Calculated properties

Formula	Space group	Case	Method	Remark	Result
gaseous TiF2⁻	-	doublet, anion of: titanium difluoride	PBE0-D3(BJ)//ωB97X-D3(BJ)	-	electronic energy of the quartet relative to the doublet 0.05 eV
Al(CH2CHCH2)(CH3)(ads) → Al(CH2CHCH2)(ads) + CH3(ads) on mixed-terminated (Al/Ni) NiAl(110)	-	-	harmonic transition-state theory on rev-vdW-DF2	this method missed its lab check on barriers	log10 of the forward rate constant in s⁻¹ (200 °C) 5.6; log10 of the forward rate constant in s⁻¹ (300 °C) 6.9; log10 of the forward rate constant in s⁻¹ (400 °C) 7.7; log10 of the backward rate constant in s⁻¹ (300 °C, per site at unit coverages) 11.5
single Sb atom on free-standing ML 1T-HfSe2 with a top-bottom Se vacancy pair at the shortest possible separation	-	-	RPBE on r2SCAN+rVV10 geometries	not checked against measurements; may not be converged; the empty opening is metastable; leaving the opening costs more	barrier to pass through the sheet from where it lands 1.48 eV
amorphous oxide with a metal composition of In:Ga:Zn = 2:1:3	-	Zn atom (bonded to 4 O at 1.90 to 2.04 Å), quenched structure 2, no defects	LAK on r2SCAN geometries	such values missed their lab check; a learned potential made the glass	quadrupole coupling C_Q of ⁶⁷Zn -18.4 MHz
aqueous equilibrium [HfCl(OH)(H2O)6]²⁺ + Cl⁻ + H⁺ ⇌ [HfCl2(H2O)5]²⁺ + 2 H2O	-	-	DLPNO-CCSD(T)/CBS//B3LYP-D4 plus ωB97M-V/SMD solvation with no outer waters and a literature proton hydration energy	not checked against measurements, and ωB97M-V/SMD's mean absolute error on binding constants is 8.1 log units	log10 of the equilibrium constant at 25 °C 4.0
CNH2* dissociation into NH2* and C* on Mo(321)	-	-	rev-vdW-DF2	not checked against measurements	reaction energy (each species adsorbed separately) -1.08 eV
amorphous In-Ga-Zn oxide (In:Ga:Zn = 1:3:2)	-	O atom (bonded to 1 Ga and 3 Zn; 2.98 Å from the defect) at an O vacancy holding two H (charge +2; as one H on metal and a hydroxyl; the missing O was bonded to 1 In, 1 Ga and 2 Zn; nearest metals Ga at 1.7 Å, Zn at 2.1 Å, Zn at 2.3 Å, In at 2.8 Å and Ga at 3.5 Å)	r²SCAN	not checked against measurements; a learned potential made the glass; without the cell's charged background, about 0.2 eV higher per unit of positive charge; with the core hole its sign may differ	initial-state O 1s binding-energy shift (relative to its element's mean in the defect-free film) 0.65 eV; initial-state O 1s binding-energy shift (relative to the same atom without the defect) 0.07 eV
3C-silicon carbide	-	selenium substituting for carbon, energetically preferred configuration in each charge state	HSE06	not checked against measurements	change in formation energy at a hydrostatic volume change of -1.5% (charge +2, Fermi level at the valence band top) 291 meV; change in formation energy at a hydrostatic volume change of +1.5% (charge +2, Fermi level at the valence band top) -284 meV; change in formation energy at -2% biaxial strain in the (001) plane (charge +2, Fermi level at the valence band top) 686 meV; change in formation energy at +2% biaxial strain in the (001) plane (charge +2, Fermi level at the valence band top) -204 meV; change in formation energy at -1% strain under uniaxial stress along [110] (charge +2, Fermi level at the valence band top) 274 meV; change in formation energy at +1% strain under uniaxial stress along [110] (charge +2, Fermi level at the valence band top) -54 meV
free pair of neutral magnesium and antimony atoms	-	lowest state identified, atoms colliding head-on, vs. initial relative kinetic energy	scalar-relativistic r2SCAN	not checked against measurements; the basis may hold a barely bound electron too tightly	distance of closest approach (at 3000 eV) 0.3548 Å
Ag	Fm-3m	Li on Ag's site at the intrinsic stacking fault on (111)	PBEsol on rescaled r2SCAN geometries (VASP)	not checked against measurements	segregation energy (on the site nearest the fault plane, negative if bound) -0.005 eV
gaseous MoF5(SMe)	-	name: pentafluoro(methanethiolato)molybdenum	binary-encounter-Bethe (BEB) theory on Hartree-Fock orbitals with an ωB97M-V threshold	not checked against measurements; Hartree-Fock's electronic state may differ from DFT's	total electron-impact ionization cross section at 12 eV 0.185 Å²; total electron-impact ionization cross section at 15 eV 0.713 Å²; total electron-impact ionization cross section at 20 eV 2.22 Å²; total electron-impact ionization cross section at 30 eV 6.35 Å²; total electron-impact ionization cross section at 50 eV 10.8 Å²; total electron-impact ionization cross section at 70 eV 12.5 Å²
the reaction IrCl* → Ir* + Cl* on Si-terminated IrSi(011) (axes b < a < c)	-	-	RPBE//rev-vdW-DF2	this method puts whole depositions too far uphill	reaction energy (each species adsorbed separately) -0.02 eV
H-capped silicon (100)-(2×1) surface, one H on each atom of the dimers	-	reaction Si-H* + MoCp2H2 → Si-MoH2(C5H5)* + CpH (MoCp2H2 = bis(cyclopentadienyl)dihydridomolybdenum), 1.18 nm² surface unit cell, gas-phase pressure of 10 Pa	transition-state theory on HSE06-D3(BJ)//r2SCAN+rVV10	r2SCAN+rVV10 missed its lab check on sticking probabilities; a higher saddle may lie on the way; a lower path may exist; with estimated vibrations	Arrhenius activation energy of the reaction from the adsorbed state (250 °C) 1.43 eV; log10 of the rate constant of the reaction from the adsorbed state in s⁻¹ (250 °C) -1.0; log10 of the reverse rate constant in s⁻¹ (250 °C) 9.1; log10 of the reaction probability per collision (250 °C) -12.9
SiF3–CH3 + HF (aqueous Si–C cleavage, low-k organosilicate cluster model)	-	no further explicit waters, etchant at 1 mol/L, direct path with no adduct	B3LYP-D4/C-PCM	this method missed its lab check	Gibbs energy rise at 25 °C (between the two points that set ωB97M-V's barrier) 182.8 kJ/mol
wurtzite AlN doped with B (16.7% of all cation sites), with the dopants restricted to alternating c-planes	-	Al40B8N48 supercell, cell shape and volume relaxed to zero stress	HSE06	this method missed its lab check	calculated band gap (counting any defect levels) 4.9 eV
amorphous oxide with a metal composition of In:Ga:Zn = 3:1:2	-	O atom (bonded to 3 In and 1 Zn; 2.89 Å from the defect) at an O vacancy holding one H (charge +1; as H on metal; the missing O was bonded to 3 In and 1 Zn; nearest metals Zn at 1.8 Å, In at 2.1 Å, In at 2.5 Å, In at 2.6 Å and Zn at 3.6 Å)	HSE06 on r2SCAN geometries	such values missed their lab check; a learned potential made the glass; the sign means little, as η is near 1	quadrupole coupling C_Q of ¹⁷O -2.82 MHz